Calculated properties

According to r2SCAN+rVV10, Na3SiTe3 (P21/c, #14) has a D_calc of 3.75 g/cm³, an energy relative to competing phases of 4 meV per atom and an energy of cohesion of 3.05 eV per atom. In experiments on it, the density is 3.7 g/cm³ (K6Sn2Te6 type, direct density measurement).
At the r2SCAN+U level, aluminum vanadate (P-1, #2) shows a D_calc of 3.33 g/cm³ and an energy relative to competing phases of -32 meV per atom.
According to rev-vdW-DF2, PdTa2S6 (C2/m, #12) has a D_calc of 6.29 g/cm³, an energy relative to competing phases of -23 meV per atom and a density of states at the Fermi energy of 0.14 per eV per atom.
At the r2SCAN level, Sc17TiMo3O36 (P1) shows a D_calc of 4.35 g/cm³, an energy relative to competing phases of 14 meV per atom and an energy of cohesion of 6.85 eV per atom.
At the r2SCAN+rVV10 level, ZrSnO4 (Cmmm) shows a D_calc of 6.10 g/cm³, an energy relative to competing phases of 48 meV per atom and an energy of cohesion of 6.30 eV per atom.
At the r2SCAN+rVV10 level, AgGe2As3 (Cc) shows a D_calc of 5.61 g/cm³, an energy relative to competing phases of 83 meV per atom, an energy of cohesion of 3.38 eV per atom and a density of states at the Fermi energy of 0.05 per eV per atom.
At the r2SCAN level, Sc31YSr16O64 (Cm, #8) shows a D_calc of 4.58 g/cm³, an energy relative to competing phases of 34 meV per atom and an energy of cohesion of 6.64 eV per atom.
According to r2SCAN, BiAuK2 (Cmcm, #63) has a D_calc of 5.66 g/cm³, an energy relative to competing phases of -29 meV per atom and an energy of cohesion of 2.38 eV per atom.
At the r2SCAN+rVV10 level, Y2CaTe3 (P-3m1, #164) shows a D_calc of 5.58 g/cm³, an energy relative to competing phases of 19 meV per atom, an energy of cohesion of 4.74 eV per atom and a density of states at the Fermi energy of 0.39 per eV per atom.
At the r2SCAN+rVV10 level, C4H6O2N4 (Cmcm, #63) shows a D_calc of 1.73 g/cm³, an energy relative to competing phases of 77 meV per atom and an energy of cohesion of 4.79 eV per atom.
At the r2SCAN+rVV10 level, Y2AgTe (Cmcm) shows a D_calc of 6.38 g/cm³, an energy relative to competing phases of 19 meV per atom, an energy of cohesion of 4.51 eV per atom and a density of states at the Fermi energy of 0.57 per eV per atom.
According to r2SCAN, AlTa8 (R-3, #148) has a D_calc of 15.25 g/cm³, an energy relative to competing phases of 79 meV per atom, an energy of cohesion of 7.50 eV per atom and a density of states at the Fermi energy of 1.24 per eV per atom.